Calculated properties

Calculations on C on Si's site next to Mg on Si's site in 4H-SiC in P63mc (in its lowest form at each charge) with DFT-HSE06 (remark: not checked against measurements) yield a transition level above the valence band top at a hydrostatic volume change of -1.5% (-1/-2) of 1.570 eV, a transition level above the valence band top at a hydrostatic volume change of +1.5% (-1/-2) of 1.553 eV, a transition level above the valence band top at -2% biaxial strain in the (001) plane (-1/-2) of 1.546 eV, a transition level above the valence band top at +2% biaxial strain in the (001) plane (-1/-2) of 1.424 eV, a transition level above the valence band top at -1% strain under uniaxial stress along [100] in the most favourable orientation (-1/-2) of 1.517 eV and a transition level above the valence band top at +1% strain under uniaxial stress along [100] in the most favourable orientation (-1/-2) of 1.511 eV.
With DFT-HSE06, we obtain for the (Sr_Hf + N_O) complex in HfZrO4 in Pc (chemically ordered alloy, most stable configuration at every charge state) (remark: the supercell may bias an open shell's anisotropy; not checked against measurements) a transition level above the valence band top at a hydrostatic volume change of -1.5% (+1/0) of 2.218 eV, a transition level above the valence band top at a hydrostatic volume change of +1.5% (+1/0) of 2.144 eV, a transition level above the valence band top at -2% biaxial strain in the (001) plane (+1/0) of 2.295 eV, a transition level above the valence band top at +2% biaxial strain in the (001) plane (+1/0) of 2.092 eV, a transition level above the valence band top at -1% strain under uniaxial stress along [100] (+1/0) of 2.176 eV and a transition level above the valence band top at +1% strain under uniaxial stress along [100] (+1/0) of 2.181 eV.
Calculations on the (Si_Zr + N_O) complex in monoclinic ZrO2 (lowest formation energy configuration for each q) with DFT-HSE06 (remark: the supercell may bias an open shell's anisotropy; a charge isn't stable at this strain; not checked against measurements) yield a transition level above the valence band top at a hydrostatic volume change of -1.5% (+3/+2) of 2.315 eV, a transition level above the valence band top at +2% biaxial strain in the (001) plane (+3/+2) of 2.334 eV and a transition level above the valence band top at +1% strain under uniaxial stress along [100] (+3/+2) of 2.296 eV.
With DFT-HSE06, we obtain for Mg on Hf's site next to Ti on Hf's site in monoclinic HfO2 in P21/c (in its lowest form at each charge) (remark: the pair may not be bound; the supercell may bias an open shell's anisotropy; not checked against measurements) a transition level above the valence band top at a hydrostatic volume change of -1.5% (-2/-3) of 4.447 eV, a transition level above the valence band top at a hydrostatic volume change of +1.5% (-2/-3) of 4.269 eV, a transition level above the valence band top at -2% biaxial strain in the (001) plane (-2/-3) of 4.614 eV, a transition level above the valence band top at +2% biaxial strain in the (001) plane (-2/-3) of 4.151 eV, a transition level above the valence band top at -1% strain under uniaxial stress along [100] (-2/-3) of 4.412 eV and a transition level above the valence band top at +1% strain under uniaxial stress along [100] (-2/-3) of 4.284 eV.
Calculations on the (N_O + Al_Y) complex in cubic Y2O3 (lowest formation energy configuration for each q) with DFT-HSE06 (remark: the supercell may bias an open shell's anisotropy; not checked against measurements) yield a transition level above the valence band top at a hydrostatic volume change of -1.5% (0/-1) of 2.797 eV, a transition level above the valence band top at a hydrostatic volume change of +1.5% (0/-1) of 2.788 eV, a transition level above the valence band top at -2% biaxial strain in the (001) plane in the most favourable orientation (0/-1) of 2.813 eV, a transition level above the valence band top at +2% biaxial strain in the (001) plane in the most favourable orientation (0/-1) of 2.714 eV, a transition level above the valence band top at -1% strain under uniaxial stress along [110] in the most favourable orientation (0/-1) of 2.809 eV and a transition level above the valence band top at +1% strain under uniaxial stress along [110] in the most favourable orientation (0/-1) of 2.772 eV.
Calculations on the (H_i + N_O) complex in orthorhombic Si2N2O in Cmc21 (lowest formation energy configuration for each q) with DFT-HSE06 (remark: the supercell may bias an open shell's anisotropy; not checked against measurements) yield a transition level above the valence band top at a hydrostatic volume change of -1.5% (+1/0) of 0.042 eV, a transition level above the valence band top at a hydrostatic volume change of +1.5% (+1/0) of 0.003 eV, a transition level above the valence band top at -2% biaxial strain in the (001) plane (+1/0) of 0.170 eV and a transition level above the valence band top at -1% strain under uniaxial stress along [100] (+1/0) of 0.070 eV.
With DFT-HSE06, we obtain for the point defect Ti_B in zinc-blende BAs (lowest formation energy configuration for each q) (remark: not checked against measurements) a transition level above the valence band top at a hydrostatic volume change of -1.5% (+1/0) of 0.621 eV, a transition level above the valence band top at a hydrostatic volume change of +1.5% (+1/0) of 0.438 eV, a transition level above the valence band top at -2% biaxial strain in the (001) plane in the most favourable orientation (+1/0) of 0.520 eV, a transition level above the valence band top at +2% biaxial strain in the (001) plane in the most favourable orientation (+1/0) of 0.101 eV, a transition level above the valence band top at -1% strain under uniaxial stress along [110] in the most favourable orientation (+1/0) of 0.553 eV and a transition level above the valence band top at +1% strain under uniaxial stress along [110] in the most favourable orientation (+1/0) of 0.493 eV.
With DFT-HSE06, we obtain for the (Si_As + Ga_As) complex in GaAs (lowest formation energy configuration for each q) (remark: the spin is unsure) a transition level above the valence band top at a hydrostatic volume change of -1.5% (0/-1) of 0.334 eV, a transition level above the valence band top at a hydrostatic volume change of +1.5% (0/-1) of 0.342 eV, a transition level above the valence band top at +2% biaxial strain in the (001) plane in the most favourable orientation (0/-1) of 0.236 eV, a transition level above the valence band top at -1% strain under uniaxial stress along [110] in the most favourable orientation (0/-1) of 0.260 eV and a transition level above the valence band top at +1% strain under uniaxial stress along [110] in the most favourable orientation (0/-1) of 0.327 eV.